Computed values

Hf2AgZn2 (space group P4/mbm), (101) surface, 10.2 Å film | r²SCAN | E<sub>surf</sub> 1.96 J/m²
NaAuC2 (space group P4/mmm), (110) surface, 10.5 Å film | r²SCAN | E<sub>surf</sub> 0.22 J/m²